First-principles data

| crystal | space group | functional | result | experimental value |
|---|---|---|---|---|
| NbN | I4/m | r²SCAN | density 6.78 g/cm³; cohesive energy 6.59 eV/atom; states at Fermi level 0.442 per eV per atom | NbN (phase not stated): density = 8.4 g/cm³ (298 K), cohesive energy = 7.51 eV per atom |
| Ru2CaP2 | I4/mmm | r2SCAN+rVV10 | volume 15.9 Å³ per atom | - |
| BiLi2K | Pmmn | r²SCAN | theoretical band gap 0.74 eV | - |
| VClF2 | P42/mnm | r²SCAN | volume 14.9 Å³ per atom | - |